First-principles data

[DFT (r2SCAN)] NaAgBr₆ (No. 148): near-Fermi-level density of states (DOS, window half-width ≈ 0.2 eV) = 0.757 states/eV per atom
[PBEsol+DMFT] L10 IrMn (No. 123), applied [110]–[001] shear of +1.8%: largest persistent d-electron local moment in the paramagnet = 3.052 μB, instantaneous d-shell moment (maximum over sites) = 3.347 μB
[DFT (r2SCAN)] RuPtO4 (Cmmm), +2.4% biaxial strain in the (001) plane: a = 6.536 Å, b lattice parameter = 6.545 Å, cell length c = 3.083 Å, volumetric mass density = 9.070 g/cm3, mean nearest-neighbor separation = 1.984 Å, minimum first-shell distance around Ru = 1.974 Å
[TASK] Fr2K2OBrCl (I4mm) (remark: doubtful): hole effective mass (harmonic mean over directions) = 2.281 m_e
[MS1] Ni4Al3In5 (P-43m) (remark: doubtful): near-Fermi-level density of states (DOS, window half-width ≈ 0.4 eV) = 0.394 states/eV per atom
[PET-OMat-S (machine-learned potential)] Co₂CuAl₃ (No. 65): bulk elastic modulus = 151 GPa
[DFT (PBEsol)] Ga₃AlP₂As₂ (No. 42): lowest Γ-point phonon frequency excluding acoustic modes (imaginary reported as negative) = 88.49 1/cm
[DFT (r2SCAN)] Ba₂Cu₂Cd₂S₅ (No. 12): static dielectric constant ε0 = 14.5
[DFT (r2SCAN)] Au₃NbSeS₂Te (No. 8): average electron effective mass = 0.27 m_e
[MACE-MPA-0+D3(BJ) (machine-learned potential)] Sc₂ZnSnN₄ (No. 6): bulk elastic modulus = 125 GPa
[B3LYP] rutile GeO₂ (No. 136): lowest Γ-point phonon frequency excluding acoustic modes (imaginary reported as negative) = 176.9 1/cm
[rVV10] HgSnSe (No. 67): calculated band gap Eg = 0.00 eV